Simulation summary

Calculations on the Mg_{Al}-Mg_{Al} complex in α-Al₂O₃ (charge -1, spin 1/2, about C1 symmetry, nucleus: O with 4 Al at 1.87 to 2.02 Å, 2.51 Å from the atom with the most spin) with PBEsol on HSE06 geometries yield a ¹⁷O isotropic hyperfine coupling constant of -9.16 MHz, a uniaxial hyperfine constant b of the oxygen-17 nucleus (A∥ = a + 2b) of -21.6 MHz and a net spin within the atom's Voronoi cell of 0.134 electrons.